1. silver subfluoride (Ag2F) [P-3m1]: PBEsol density of states within about 0.2 eV of the Fermi energy 0.123 states/eV per atom, orientationally averaged unscreened plasma frequency 4.707 eV, free-carrier plasma energy in the ab plane 5.458 eV, bare c-axis plasma frequency ωp,c 2.627 eV, directionally averaged resistivity–mean free path product 22.72 10⁻¹⁶ Ω m², (ρλ)_ab 16.98 10⁻¹⁶ Ω m²